Simulation summary

## 180°-twisted SnS2 bilayer shifted halfway from AbC AcB to AbC BaC stacking, site letters run upward, cations lowercase and anions uppercase, external field D/ε0 measured along the upward surface normal, nuclei fixed
rev-vdW-DF2 results
remark: not checked against measurements
energy relative to AbC AcB stacking in an applied field of 2 V/nm: 19.46 meV per unit cell